DFT results

DFT-r2SCAN gives a nearest-neighbor v_Si–H_i pair in zinc blende SiGe (F-43m) (an ordered alloy, in its lowest form at each charge) (remark: not checked against measurements) a relaxation volume in charge state 0 of -5.7 Å3, a lowest (most negative or least positive) strain derivative of the formation energy among defect orientations, (001) biaxial tension, q = 0 of 1 meV/%, a (dE_f/dε_∥)_max over orientations, (001) biaxial strain, tension positive, q = 0 of 115 meV/%, a rate of change of the formation energy with uniaxial-stress tensile strain along [110], q = 0, lowest value over orientations of -19 meV/% and a maximum ∂E_form/∂ε over orientations, uniaxial tension along [110] with lateral relaxation, charge state 0 of 125 meV/%. RPBE//r2SCAN+rVV10 gives the reaction C4H10N* → C4H8 + NH2* at a full inhibitor layer of butylamine (bound by BuNH2 → C4H10N* + ½ H2; 5.9 per nm²) on clean Mo(110) (1.54 nm² cell) (remark: r2SCAN+rVV10 missed its lab check on layers' densities and losses) an energy change of reaction, with the products still adsorbed of 1.46 eV, an energy of reaction to the separated products of 0.15 eV and a byproduct desorption energy, E_des of -1.31 eV. ωB97M-V/SMD//B3LYP-D4 predicts that the second intermediate formed during Si–N scission of the Si3N4 model cluster Si(NH2)2F-NHSiH3 by HF2⁻ in water (no further explicit waters, etchant at 1 mol/L, associative path; at this point: adduct) has a Wiberg bond index of the Si–N bond to the leaving group of 0.51, an intrinsic atomic orbital (IAO) charge on the Si center of 1.84 e and an IAO charge q(N) of the leaving atom of -1.00 e. LDA on r2SCAN+rVV10 geometries gives the 6-cation-layer free-standing (10-10) slab of hexagonal wurtzite ZnO (P63mc) (2×1 cell, with 3 HF taken up on each face per 34 Å² cell) (remark: not checked against measurements; sensitive to the arrangement of H) an absolute vacuum-level difference between the two surfaces of 0.02 eV. harmonic transition-state theory on RPBE//rev-vdW-DF2 predicts that SiF3(ads) → SiF2(ads) + F(ads) on Si-terminated CoSi2(111) has a lg(k_fwd/s⁻¹) at 200 °C of 5.2, a lg(k_fwd/s⁻¹) at 300 °C of 6.5, a lg(k_fwd/s⁻¹) at 400 °C of 7.4 and a log10 of the backward rate constant in site⁻¹ s⁻¹ at 300 °C and unit coverages of 10.8. DFT (LDA) predicts that Zn0.67Mg0.33O (wurtzite), Ga content 12.5% of cation sites, compensating cation vacancies 6.25% of cation sites (stress-free, one quasi-random Zn23Mg16Ga6O48 cell) (remark: not checked against measurements) has a longitudinal wave velocity along the c axis at constant electric displacement of 6.12 km/s. PBE0-D3(BJ)/SMD//B3LYP-D4 gives the splitting of the Si–F bond in Si(SiH3)3–F (a cluster mimicking Si after halogen-based etching) by molecular water under aqueous conditions (6 further explicit waters, in pure water, associative path) (remark: this method missed its lab check; the change with temperature is unreliable) a common logarithm of the transition-state theory (TST) rate per bond per second in pure water at 80 °C of 2.9 and a common logarithm of the transition-state theory (TST) rate per bond per second in pure water at 160 °C of 3.0. transition-state theory on rev-vdW-DF2//r2SCAN+rVV10 predicts that the reaction SiPh(OMe)3 → C9H13O3Si* + H* (by C-H scission; SiPh(OMe)3 = trimethoxy(phenyl)silane) on clean Cu(111) (1.48 nm² cell, gas at 10 Pa) (remark: this method missed its lab check on sticking probabilities) has an Arrhenius activation energy referenced to the adsorbed state at 250 °C of 1.28 eV, a log10 k_fwd (k_fwd in s⁻¹, adsorbed reactant) at 250 °C of 0.7, a log10 kr (reverse reaction, kr in s⁻¹) at 250 °C of 6.7 and a decadic logarithm of the reaction probability per incident molecule at 250 °C of -10.8. HSE06-D3(BJ)//r2SCAN+rVV10 gives the reaction O-H* + RuO4 → O-RuO3(OH)* at a full inhibitor layer of acetic acid (bound by AcOH + OH* → C2H3O2* + H2O; 3.4 per nm²) on amorphous SiO2 surface with an OH density of 4.1 nm⁻² (1.45 nm² cell) (remark: not checked against measurements; one patch of a glass that a learned potential made; the slab has a lower form) a ΔE‡ relative to the separated reactants of 1.49 eV, an activation energy from the adsorbed state of 2.07 eV and an inhibitor-induced shift in transition-state energy (inhibited minus uninhibited surface, each at its best site) of 0.68 eV. B3LYP-D4/C-PCM predicts that the intermediate in the aqueous cleavage of the Si-H bond of SiH(GeH3)F-H (a cluster model of SiGe) by F⁻ (3 further explicit waters, etchant at 1 mol/L, associative path; at this point: adduct) has a distance between the central Si and the leaving H of 1.486 Å. HSE06 (partly with r2SCAN force constants) + T-matrix and Boltzmann transport predicts that interstitial N in zinc-blende GaAs (F-43m) (charge -1, no free-carrier scattering, 1e20 defects/cm³) (remark: the same calculation in r2SCAN missed its lab check on dopants that give free carriers; the defect's scattering is probably a little low; from a small supercell, whose images affect the defect strongly; rough, as an atom is too loosely held to be harmonic) has an average inverse relaxation time for phonon-defect scattering at 0.5 THz (force-constant change ΔK only) of 0.20 ns⁻¹, an average inverse relaxation time for phonon-defect scattering at 1 THz (force-constant change ΔK only) of 7.4 ns⁻¹, an average inverse relaxation time for phonon-defect scattering at 1.5 THz (force-constant change ΔK only) of 110 ns⁻¹, an average inverse relaxation time for phonon-defect scattering at 2 THz (force-constant change ΔK only) of 70 ns⁻¹, an average inverse relaxation time for phonon-defect scattering at 3 THz (force-constant change ΔK only) of 51 ns⁻¹ and an average inverse relaxation time for phonon-defect scattering at 4 THz (force-constant change ΔK only) of 9.7 ns⁻¹. transition-state theory on ωB97M-V//r2SCAN+rVV10 with a CCSD(T) cluster correction gives the reaction GeCl2(g) + H* → GeHCl2* (insertion in a surface bond) at a surface Ge atom on H-covered Ge(110) (1.36 nm² cell) (remark: not checked against measurements) a decadic logarithm of the rate per available site in 1/s, from the gas phase over the barrier, at 1 Torr and 300 °C of -6.1, a decadic logarithm of the rate per available site in 1/s, from the gas phase over the barrier, at 1 Torr and 400 °C of -5.0, a decadic logarithm of the rate per available site in 1/s, from the gas phase over the barrier, at 1 Torr and 500 °C of -4.1, a log10 of the rate coefficient in s⁻¹ for crossing the barrier out of the adsorbed state at 300 °C of 1.5, a log10 of the rate coefficient in s⁻¹ for crossing the barrier out of the adsorbed state at 400 °C of 3.1 and a log10 of the rate coefficient in s⁻¹ for crossing the barrier out of the adsorbed state at 500 °C of 4.3. DFT-r2SCAN gives an O atom (bonded to 1 In, 2 Ga and 1 Zn; 3.46 Å from the defect) at interstitial H (charge -1; as a hydroxyl; nearest metals Zn at 2.5 Å, In at 2.7 Å, In at 2.7 Å, In at 2.9 Å and Ga at 3.1 Å) in amorphous In-Ga-Zn oxide (In:Ga:Zn = 4:2:3) (remark: such values missed their lab check; a learned potential made the glass; it may ionize in a larger cell; metals trap two of the electrons, and in HSE06 such forms are almost never as stable as charge +1; the sign means little, as η is near 1) an electric quadrupole coupling constant C_Q of the O-17 nucleus of -1.98 MHz and a η (EFG) of 0.96. DFT-PBEsol predicts that Pca2₁ ZrO2 with Sc on 6.25% and V on 6.25% of the cation sites (stress-free, one quasi-random Zr28Sc2V2O64 cell, single domain, axis 1 the long one and 3 along the polarization as counted from fluorite) (remark: not checked against measurements) has a 33 component of the piezoelectric stress tensor e of -2.29 C/m², a 31 component of the piezoelectric stress tensor e of -3.18 C/m², a 32 component of the piezoelectric stress tensor e of -2.79 C/m², a 15 component of the piezoelectric stress tensor e of -0.61 C/m² and a 24 component of the piezoelectric stress tensor e of 0.77 C/m². r2SCAN+rVV10 on rescaled rev-vdW-DF2 geometries gives Al/Ru-terminated RuAl(110) with one Ru atom 2.1 Å below the surface replaced by Cl (remark: the same calculation in rev-vdW-DF2 missed its lab check on pure metals; the slab may have a lower magnetic state) an E_sub (Cl from HCl(g) − ½H2(g), Ru to Ru(s)) of 3.46 eV and an energy of segregation from the corresponding site 4.2 Å deep to this site (negative if favorable) of -0.09 eV. DLPNO-CCSD(T)/CBS//B3LYP-D4 plus ωB97M-V/SMD solvation gives Si(OH)3–OSiH3 + H2O (aqueous Si–O cleavage assisted by H3PO4, SiO2 cluster model) (3 further explicit waters, etchant at 1 mol/L, associative path) (remark: this method missed its lab check) a ΔGRC relative to isolated reactants (T = 25 °C) of 18.2 kJ/mol, an activation free energy from the separated reactants to the first transition state (Si–O bond formation) at 25 °C of 69.7 kJ/mol, a relative free energy ΔG of the adduct IM1 at 25 °C (separated reactants taken as zero) of 69.6 kJ/mol, a Gibbs free energy of the second transition state (H transfer) relative to the separated reactants at 25 °C of 86.5 kJ/mol, a Gibbs free energy of the second intermediate (adduct) relative to the separated reactants at 25 °C of 84.9 kJ/mol and a relative Gibbs energy of intermediate 3 (adduct, 25 °C, separated reactants = 0) of 95.5 kJ/mol.